First-principles data

DFT (LDA) gives In4SeS2 (R-3m) (on the lattice of Bi4SeS2) a density of states N(E) averaged over approximately E_F ± 0.2 eV of 0.345 states/eV per atom. Stillinger-Weber (force field) gives Hg5ZnSe5Te (P3) (+2% biaxial strain in the (0001) plane) a V/N of 28.6 Å³ per atom. SevenNet-0 (machine-learned potential) gives Cd2SSe (Cccm) an E_form of -0.49 eV atom⁻¹. AM05 gives TaNa2CsSe4 (I-42m) an elastic constant C13 of 9.50 GPa, an elastic constant C33 of 21.41 GPa, an elastic constant C44 of 4.83 GPa, a ν_VRH of 0.325, an isotropic aggregate V_P of 2.491 km/s and a transverse acoustic velocity v_T in polycrystalline form of 1.269 km/s. SCAN predicts that LaY4ScO9 (Cm) (remark: doubtful: it includes the strain energy of another functional's geometry) has an E_form of -3.86 eV atom⁻¹. DFT-HSE06 gives Hf5Mo2 (I4/mmm) a V/N of 20.5 Å³ per atom. DFT-r2SCAN predicts that BiPd2Cu6Sb (P-6m2) (remark: doubtful) has a density of states N(E) averaged over approximately E_F ± 0.2 eV of 0.310 states/eV per atom. DFT-r2SCAN gives C4H6As10 (P21/c) (0.5 GPa) a calculated lowest direct bandgap of 0.325 eV. rVV10 predicts that C6H8Cl2N2Ni (P2/c) has a calculated band gap of 0.63 eV. DFT-HSE06 predicts that wurtzite-derived Mg2PN3 (ε_[010] = +2.4%, uniaxial) has a longest P bond length in the first coordination shell of 1.680 angstrom and an average transverse strain of -0.772 %. OFR2 gives rocksalt scandium(III) nitride (Fm-3m) ((110) biaxial strain, ε = -0.75%) a density of states N(E) averaged over approximately E_F ± 0.2 eV of 0.016 states/eV per atom, an energy relative to the unstrained structure of 2.175 meV/atom and an avg. in-plane stress (+ = tension) of -3.797 GPa. DFT-r2SCAN gives Sn3GaNb2 (Fdd2) (lattice fixed to that of Nb2Sn3Pb) a density of states N(E) averaged over approximately E_F ± 0.4 eV of 0.477 states/eV per atom. LAK gives Al3Pt2 (P63/mmc) a density of states N(E) averaged over approximately E_F ± 0.2 eV of 0.397 states/eV per atom. GAM predicts that AgBiS2 (silver bismuth sulphide) (P4mm) has a lowest zone-centre optic mode frequency (negative when imaginary) of -68.68 cm⁻¹. DFT-PBEsol gives MoTiSnS6 (P3m1) (lattice fixed to that of SnZrMoS6) a density of states N(E) averaged over approximately E_F ± 0.2 eV of 0.259 states/eV per atom. DFT-r2SCAN predicts that K2N2F (C2/m) (remark: doubtful: two programs disagree under PBEsol) has a b-axis length of 3.783 angstrom. DFT-PBEsol predicts that ScMo2AlIn3 (Cmmm) (Cmmm order with 50% unlike pairs) has a density of states N(E) averaged over approximately E_F ± 0.4 eV of 0.567 states/eV per atom, a modulus of rigidity (Hill average) of 63.16 GPa, a Young's modulus (Voigt–Reuss–Hill average) of 162.7 GPa, a highest zone-center phonon frequency of the computed cell of 311.5 cm⁻¹, an energy per atom referenced to the Fmm2 atomic arrangement of -0.794 meV/atom and a ν_VRH of 0.288. rev-vdW-DF2 gives 4H-stannic sulfide a calculated lowest direct bandgap of 1.329 eV. Experimentally, SnS2 (CdI2 type (C6), P-3m1) has a smallest direct gap of 2.88 eV (direct transition, optical absorption). vdW-DF2 predicts that Mg2NiGaO6 (R3) (+0.5% biaxial strain in the (0001) plane) has a magnetic moment per atom of 0.10 μ_B/atom. DFT-r2SCAN gives Ti3Ta (I4/mmm) a density of 7.672 g/cm3, a mean nearest-neighbor separation of 2.916 angstrom, a lattice parameter a of 4.131 angstrom, a c lattice constant of 8.233 angstrom and a mean distance between the titanium site and the 12 closest atoms of 2.918 angstrom. DFT-PBEsol predicts that Al2In3Sb5 (R3m) has an E_form of -0.07 eV atom⁻¹. r2SCAN+D3(BJ) gives Ti2VSSe5 (P3m1) (+3% shear strain between [11-20] and [1-100]) a magnetic moment per atom of 0.12 μ_B/atom. DFT-r2SCAN predicts that Fe2MnSi (P42/mmc) has a density of 7.481 g/cm3, a mean nearest-neighbor separation of 2.392 angstrom, a lattice parameter a of 5.583 angstrom and a c lattice constant of 5.546 angstrom. PET-OMat-S (machine-learned potential) predicts that Cu3Fe3C2 (R32) has a V/N of 10.4 Å³ per atom. mTASK predicts that B2S2O9 (C2) ((001) biaxial strain, ε = +1.5%) has a harmonic mean of the directional hole effective masses of 2.837 m_e. DFT-r2SCAN predicts that AgCu5 (R32) has an E_form of 0.09 eV atom⁻¹. DFT-r2SCAN predicts that NiFe2Mn (P4/mmm) ((001) biaxial strain, ε = +0.8%) has a magnetic moment per atom of 2.48 μ_B/atom. DFT-PBEsol predicts that SnZnZr4C2 (P-6m2) has an E_form of -0.73 eV atom⁻¹. DFT-PBEsol predicts that LaSr5 (P4/mmm) has a V/N of 48.1 Å³ per atom. DFT-PBEsol predicts that Nb5WMn4 (P4/mmm) has a density of states N(E) averaged over approximately E_F ± 0.2 eV of 0.613 states/eV per atom. DFT-r2SCAN predicts that NiAg2Cu4 (R3m) (at 10 GPa) has a lattice parameter a of 2.616 angstrom, a c lattice constant of 43.77 angstrom, a density of 10.15 g/cm3, a mean nearest-neighbor separation of 2.495 angstrom, a min. Ni–1NN distance of 2.428 angstrom and a longest Ni bond length in the first coordination shell of 2.649 angstrom. DFT-HSE06 gives H-phase AlTi2C a density of states N(E) averaged over approximately E_F ± 0.2 eV of 0.239 states/eV per atom, a modulus of rigidity (Hill average) of 130.1 GPa, a Young's modulus (Voigt–Reuss–Hill average) of 304.1 GPa, an elastic constant C11 of 341.6 GPa, an elastic constant C12 of 69.69 GPa and an elastic constant C13 of 63.47 GPa. Experiment gives it a shear modulus of 118.8 GPa (polycrystal, 298 K, resonant ultrasound spectroscopy) and a Young's modulus of 277 GPa (MAX phase).